DFT results

KGaTe2 (space group I4/mcm); hybrid DFT (HSE06); formation energy per atom: -0.82 eV atom⁻¹
Cs3RbAu2P2 (space group Pm); DFT (PBEsol) (remark: doubtful); mean electronic dielectric constant ε_∞: 7.375; mean long-wavelength refractive index: 2.716
FrYSe2 (space group R-3m), +0.8% uniaxial strain along [11-20]; r2SCAN+SOC; calculated minimum direct band gap: 2.535 eV
Y2AuGe (space group Amm2), on the lattice of Y2PdGe; hybrid DFT (HSE06) (remark: without LO-TO splitting); ω_max(Γ): 203 cm-1
ZnPbP2 (space group P-4m2); DFT (PBEsol); incompressibility: 65 GPa
RuAl2 (space group Fm-3m); DFT (r2SCAN); mass per unit volume: 5.217 g/cc; mean nearest-neighbor separation: 2.521 Å; cell parameter a: 5.822 Å; mean distance d_avg of the 8 nearest atoms from the Ru site: 2.521 Å [measured: RuAl2 (Fddd): density = 6.206 g/cm³ (X-ray)]
ordered Cd0.2Mg0.8S0.2Te0.8 (space group Imm2, orthorhombic); r2SCAN+rVV10; formation energy per atom: -1.01 eV atom⁻¹
RbLi2YCl6 (space group R-3, rhombohedral), +3.6% shear strain between [0001] and [1-100]; hybrid DFT (HSE06); mean nearest-neighbor separation: 2.617 Å; minimum distance from Cl to its nearest neighbors: 2.531 Å; longest Cl bond length in the first coordination shell: 2.713 Å